Computed values

Crystal, System, Theory, Remark, Result
amorphous Ga2O3 (a-Ga2O3), "Ga atom (bonded to 4 O; 3.97 Å from the defect) at an O vacancy holding one H (charge +1; as H on metal; the missing O was bonded to 3 Ga; nearest metals Ga at 1.8 Å, Ga at 2.2 Å, Ga at 2.3 Å, Ga at 3.1 Å and Ga at 3.6 Å)", r2SCAN, such values missed their lab check; a learned potential made the glass, nuclear quadrupole coupling constant C_Q of ⁷¹Ga 22.3 MHz; η (EFG) 0.85
amorphous InGaO_x (In/Ga = 1/5), "Ga atom (bonded to 5 O at 1.86 to 2.17 Å), pristine, quenched model 4", LAK on r2SCAN geometries, such values missed their lab check; a learned potential made the glass, nuclear quadrupole coupling constant C_Q of ⁷¹Ga 34.6 MHz
amorphous GaZnO_x (Ga/Zn = 2/1), "Ga atom (bonded to 4 O; 3.36 Å from the defect) at an O vacancy (charge +2; the missing O was bonded to 3 Ga; nearest metals Ga at 2.7 Å, Ga at 2.7 Å, Ga at 3.3 Å, Zn at 3.3 Å and Ga at 3.3 Å)", r2SCAN, such values missed their lab check; a learned potential made the glass, nuclear quadrupole coupling constant C_Q of ⁷¹Ga -27.7 MHz; η (EFG) 0.41
amorphous Ga-Zn oxide (Ga:Zn = 5:1), "Ga atom (bonded to 4 O; 3.37 Å from the defect) at an O vacancy holding two H (charge 0; as two H on metals; the missing O was bonded to 3 Ga; nearest metals Ga at 1.8 Å, Ga at 2.1 Å, Ga at 2.2 Å, Ga at 3.1 Å and Zn at 3.4 Å)", LAK on r2SCAN geometries, such values missed their lab check; a learned potential made the glass, nuclear quadrupole coupling constant C_Q of ⁷¹Ga 7.4 MHz